{"formula": "a free-standing (111) film of 5 cation layers cut from polar orthorhombic (Pca21) HfO2", "case": "polar axis c, with 4 HF taken up on each face per 45 Å² cell", "xc": "PBEsol on r2SCAN+rVV10 geometries", "remark": "not checked against measurements; includes the effect of the field from its faces' net charge", "surface excess energy per unit area relative to the parent crystal and gaseous HF at 0 K, averaged over both sides [J m-2]": -0.792, "energy with respect to the bulk monoclinic (P21/c) phase and isolated HF at 0 K [meV per cation]": -162.0, "ΔE_ads per HF vs. the bare slab (exothermic if negative) [eV]": -1.552}